First-principles data

Neutral antimony on the indium site (SbIn) in In₂Ga₄AlSb₇ (Imm2, orthorhombic) (28-atom simulation cell, with respect to the elemental phases) was studied in optPBE-vdW (remark: doubtful: it includes the strain energy of another functional's geometry), where its energy of formation equals 1.4 eV.
Within r2SCAN+rVV10, a neutral Ti vacancy in Ti2Si3 (P63/mmc) (40-atom cell, Si-rich) is found to have an energy of formation of 2.3 eV.